At the r2SCAN meta-GGA level, W4Mo4CoNi in P1 shows a calculated energy gap of 0.00 eV.